{"compound": "F diffusion along the Ir(111)/O-terminated α-quartz SiO₂(0001) coincidence interface", "system": "commensurate 13:4 interface supercell, rotated 13.9°, SiO₂ strained -0.4%/-0.4%", "method": "RPBE", "remark": "the same calculation in r2SCAN missed its lab check; an idealized interface; metastable, as the host can rebuild around the defect; some host atoms leave their sites in the lowest form; the defect probably lies lower away from the interface", "energy penalty for interstitial occupancy by F relative to its most stable state there [eV]": 0.08}